DFT results

Pb4CdSe2Te3 (space group R3m) by SG4 -> m_h* (harmonic average over directions) 0.568 m₀